Simulation summary

Formula, Symmetry, Case, Functional, Remark, Surface energy [J m⁻²]
PtPdSi2, No. 31, "(100) face, 7.1 Å film", revPBE, doubtful: it includes the strain energy of another functional's geometry, 1.30